First-principles data

HSEsol run on tetragonal Sr₄CaCd (P4/mmm, #123) finished: theoretical band-gap energy = 0.0 eV
PBEsol run on monoclinic Ag₂CdSiSe₃Te (Cm, #8) finished: formation enthalpy = -0.3 eV/atom